the gas-phase reaction ZnMe(nBu) → ZnHMe + C4H8 (C4H8: 1-butene) was studied in ωB97M(2)//PBE0-D3(BJ) (remark: not checked against measurements), where its activation enthalpy at 298 K (one step) equals 181.4 kJ/mol.
the gas-phase abstraction Ru(EtCp)(dmpd) + CH3 → Ru(cyclo[C(CHCH3)CHCHCHCH])(dmpd) + CH4 (dmpd: 2,4-dimethylpentadienyl) was studied in PBE0-D3(BJ)//ωB97X-D3(BJ) (remark: the same calculation in ωB97M-V missed its lab check on activation energies), where its activation enthalpy at 298 K (from separated reactants, doublet path) equals 23.4 kJ/mol.
Within PBE0-D3(BJ)//ωB97X-D3(BJ), the abstraction Al(C2H5)3(g) + OH(g) → Al(CH3CH)(C2H5)2(g) + H2O(g) (remark: the same calculation in ωB97M-V missed its lab check on activation energies; the saddle lies below the separated products) is found to have an activation enthalpy at 298 K (from separated reactants, doublet path) of -144.6 kJ/mol.
Within CCSD(T)//PBE0-D3(BJ), the gas-phase reaction ReF6 + NH3 → ReF5(NH2) + HF (remark: not checked against measurements; spin-orbit coupling is treated only roughly; the barrier from the reactants' complex may be much higher) is found to have an activation enthalpy at 298 K (one step, from separated reactants) of 67.2 kJ/mol.
the gas-phase reaction In(OiPr) → In(OH) + propene was studied in ωB97M(2)//PBE0-D3(BJ) (remark: not checked against measurements), where its activation enthalpy at 298 K (one step) equals 260.4 kJ/mol.
the gas-phase reaction Ru(CH2CHCH2)2(cod) → RuH(CH2CHCH2)(cod) + CH2CCH2 (cod: 1,5-cyclooctadiene) was studied in ωB97M-V (remark: this method missed its lab check on main-group barriers; the saddle lies below the separated products; a bond opens before this saddle, over an unknown barrier), where its activation enthalpy at 298 K (one step) equals 137.2 kJ/mol and its activation entropy at 298 K and 1 bar (one step) equals 17 J/(mol K).
Within r²SCAN-D4//ωB97X-D3(BJ), the homogeneous gas reaction RhCl3 + H → RhCl2 + HCl (abstraction by H) (remark: the same calculation in ωB97M-V missed its lab check on activation energies; the saddle lies below the separated products; a ground state's spin is unsure) is found to have an activation enthalpy at 298 K (from separated reactants, doublet path) of -218.2 kJ/mol.
the gas-phase reaction SnH3(OEt) → SnH4 + MeCHO was studied in ωB97M(2)//PBE0-D3(BJ) (remark: not checked against measurements), where its activation enthalpy at 298 K (one step) equals 219.2 kJ/mol.
the reaction of TiI4 with SiHCl3 to form Ti(SiCl3)I3 and HI in the gas phase was studied in r²SCAN-D4//ωB97X-D3(BJ) (remark: not checked against measurements), where its activation enthalpy at 298 K (from separated reactants, singlet path) equals 196.2 kJ/mol.
the gas-phase abstraction Ru(cymene)(tmm) + H → Ru(cyclo[C(CH(CH2)(CH3))CHCHC(CH3)CHCH])(tmm) + H2 (cymene: p-cymene, tmm: trimethylenemethane) was studied in ωB97M-V//ωB97X-D3(BJ) (remark: this method missed its lab check on activation energies), where its activation enthalpy at 298 K (from separated reactants, doublet path) equals 38.6 kJ/mol.
Within CCSD(T)//PBE0-D3(BJ), the gas-phase reaction SiCl3(NHtBu) → SiCl3(NH2) + Me2C=CH2 (remark: not checked against measurements) is found to have an activation enthalpy at 298 K (one step) of 280.4 kJ/mol.
Within CCSD(T)//ωB97X-D3(BJ), the abstraction SiH2Cl2(g) + CH3(g) → SiHCl2(g) + CH4(g) (remark: the same calculation in ωB97M-V missed its lab check on activation energies) is found to have an activation enthalpy at 298 K (from separated reactants, doublet path) of 31.6 kJ/mol.
the gas-phase protolysis SiH3N(CH3)2 + CH3OH → SiH2(N(CH3)2)(OCH3) + H2 was studied in CCSD(T)//ωB97X-D3(BJ) (remark: the same calculation in ωB97M-V missed its lab check on activation energies), where its activation enthalpy at 298 K (from separated reactants, singlet path) equals 114.6 kJ/mol.
Within ωB97M(2)//PBE0-D3(BJ), the gas-phase reaction Sb(NMe2)3 + NH3 → Sb(NH2)(NMe2)2 + HNMe2 (remark: not checked against measurements; the barrier from the reactants' complex may be much higher) is found to have an activation enthalpy at 298 K (one step, from separated reactants) of 77.0 kJ/mol.
the gas-phase conversion of PtCl2(CO)2 to Pt(HCOO)Cl(CO)2 via protonolysis by HCOOH with release of HCl was studied in PW6B95-D3(BJ)//ωB97X-D3(BJ) (remark: the same calculation in ωB97M-V missed its lab check on activation energies), where its activation enthalpy at 298 K (from separated reactants, singlet path) equals 42.7 kJ/mol.
the gas-phase reaction SiCl3CH2CHCH2 → CH2CHCH2Cl + SiCl2 was studied in r²SCAN-D4//PBE0-D3(BJ) (remark: the same calculation in ωB97M-V missed its lab check on main-group barriers; the saddle lies below the separated products), where its activation enthalpy at 298 K (one step) equals 313.5 kJ/mol.
the gas-phase reaction Hf(CH3O)3Cp + SiH(OSiH3)3 → Hf(Si(OSiH3)3)(CH3O)2Cp + CH3OH (second reactant: a molecular model of a hydride; surface modeled: silica) was studied in r²SCAN-D4//ωB97X-D3(BJ) (remark: not checked against measurements; the saddle lies below the separated products), where its activation enthalpy at 298 K (from separated reactants, singlet path) equals 136.9 kJ/mol.
the gas-phase protolysis Ni(CH2CHCH2)2 + CH3OH → Ni(CH2CHCH2)(CH3O) + CH3CHCH2 was studied in ωB97M-V//ωB97X-D3(BJ) (remark: this method missed its lab check on activation energies; the saddle lies below the separated products; part of the path wasn't followed, so the barrier may be higher), where its activation enthalpy at 298 K (from separated reactants, singlet path) equals 49.5 kJ/mol.
Within ωB97M-V//ωB97X-D3(BJ), MoO2Cl2 + CO → MoOCl2 + CO2 (O transfer, gas phase) (remark: this method missed its lab check on activation energies) is found to have an activation enthalpy at 298 K (from separated reactants, triplet path) of 252.1 kJ/mol.
Within PW6B95-D3(BJ)//ωB97X-D3(BJ), the gas-phase ligand exchange Ir(acac)(cod) + SiH2Cl2 → Ir(cod)Cl + SiH2ClOC(CH3)(CHC(CH3)(O)) (acac: acetylacetonate, cod: 1,5-cyclooctadiene) (remark: not checked against measurements; the saddle lies below the separated products) is found to have an activation enthalpy at 298 K (from separated reactants, singlet path) of 58.9 kJ/mol.
the gas-phase reaction MoF6 + Si(NH2)4 → Mo(NH2)F5 + SiF(NH2)3 (second reactant: a molecular model of an amino group; surface modeled: silicon nitride) was studied in r²SCAN-D4//ωB97X-D3(BJ) (remark: not checked against measurements), where its activation enthalpy at 298 K (from separated reactants, singlet path) equals 14.3 kJ/mol.
Within ωB97M-V//ωB97X-D3(BJ), the gas-phase reaction MoOCl4 + SiF(OSiH3)3 → Mo(OSi(OSiH3)3)Cl4F (second reactant: a molecular model of a fluoride; surface modeled: silica) (remark: not checked against measurements) is found to have an activation enthalpy at 298 K (from separated reactants, singlet path) of 123.8 kJ/mol.
the gas-phase reaction SiHMe3 + H2O → SiMe3(OH) + H2 was studied in PBE0-D3(BJ) (remark: not checked against measurements; the barrier from the reactants' complex may be much higher), where its activation enthalpy at 298 K (one step, from separated reactants) equals 146.3 kJ/mol and its activation entropy at 298 K and 1 bar (one step, from separated reactants) equals -141 J/(mol K).
the gas-phase ligand exchange Pt(MeCp)(CH3)3 + BH3 → PtH(MeCp)(CH3)2 + BH2CH3 was studied in ωB97M-V//ωB97X-D3(BJ) (remark: not checked against measurements), where its activation enthalpy at 298 K (from separated reactants, singlet path) equals 63.1 kJ/mol.
Within PW6B95-D3(BJ)//ωB97X-D3(BJ), the gas-phase silylation WCl5 + Si2H6 → W(SiH3)Cl4 + SiH3Cl (remark: not checked against measurements; strong spin-orbit coupling is left out) is found to have an activation enthalpy at 298 K (from separated reactants, doublet path) of 92.2 kJ/mol.
Within ωB97M-V//PBE0-D3(BJ), the gas-phase reaction BiPh3 + H2O → BiPh2(OH) + C6H6 (remark: not checked against measurements; the barrier from the reactants' complex may be much higher) is found to have an activation enthalpy at 298 K (one step, from separated reactants) of 136.9 kJ/mol, a Gibbs energy of activation at 298 K and 1 bar (one step, from separated reactants) of 182 kJ/mol, a Gibbs energy of activation at 500 K and 1 bar (one step, from separated reactants) of 213 kJ/mol and a Gibbs energy of activation at 700 K and 1 bar (one step, from separated reactants) of 243 kJ/mol.
Within ωB97M-V, the gas-phase reaction Mo(NtBu)2(StBu)2 → Mo(NtBu)2(SH)(StBu) + Me2C=CH2 (remark: not checked against measurements) is found to have an activation enthalpy at 298 K (one step) of 208.6 kJ/mol, a Gibbs energy of activation at 298 K and 1 bar (one step) of 201 kJ/mol, a Gibbs energy of activation at 500 K and 1 bar (one step) of 197 kJ/mol, a Gibbs energy of activation at 700 K and 1 bar (one step) of 193 kJ/mol and an activation entropy at 298 K and 1 bar (one step) of 24 J/(mol K).
Within r²SCAN-D4//PBE0-D3(BJ), the gas-phase reaction AlHBr2 → AlBr + HBr (remark: the same calculation in ωB97M-V missed its lab check on main-group barriers) is found to have an activation enthalpy at 298 K (one step) of 250.1 kJ/mol.
Within CCSD(T)//PBE0-D3(BJ), the gas-phase reaction Al(N(CH3)2)2(Me-amd) → AlH(N(CH3)2)(Me-amd) + CH3NCH2 (Me-amd: N,N'-dimethylacetamidinate) (remark: the same calculation in ωB97M-V missed its lab check on main-group barriers) is found to have an activation enthalpy at 298 K (one step) of 213.2 kJ/mol.
the gas-phase reaction Mo(cyclo[CH2CHCHCHCHCHCH])(CO)2 + Si(OH)(NH2)3 → MoH(cyclo[CH2CHCHCHCHCHCH])(OSi(NH2)3)(CO)2 (second reactant: a molecular model of a silanol on nitride; surface modeled: silicon nitride) was studied in PW6B95-D3(BJ)//ωB97X-D3(BJ) (remark: not checked against measurements), where its activation enthalpy at 298 K (from separated reactants, singlet path) equals 7.0 kJ/mol.
the gas-phase reaction SiH3(OtBu) → SiH2 + tBuOH was studied in PBE0-D3(BJ) (remark: not checked against measurements; the saddle lies below the separated products), where its activation enthalpy at 298 K (one step) equals 300.2 kJ/mol and its activation entropy at 298 K and 1 bar (one step) equals 0 J/(mol K).
Within optB88-vdW//PBE0-D3(BJ), the gas-phase reaction Al(CH3)2Cl → Al(CH2)Cl + CH4 (remark: the same calculation in ωB97M-V missed its lab check on main-group barriers) is found to have an activation enthalpy at 298 K (one step) of 309.0 kJ/mol.